Calculated properties

Al4Ga4Se5Te3 (P3m1, no. 156), neutral vacant Te site (Va_Te) (site 2 of 3), 48 atoms per supercell by r²SCAN+D3(BJ) -> theoretical widest band gap in the vicinity of the Fermi level 0.246 eV, theoretical energy gap between occupied and unoccupied states 0.246 eV
Ba4CeMn3O12 (R-3m, no. 166), F substitutional on O (F_O) (6-fold site), 1 out of 36 by HSE06 (remark: not the ground state) -> theoretical widest band gap in the vicinity of the Fermi level 1.623 eV, theoretical energy gap between occupied and unoccupied states 1.081 eV, net spin magnetic moment per cell 26 μB, highest spin moment of any atom 2.592 μB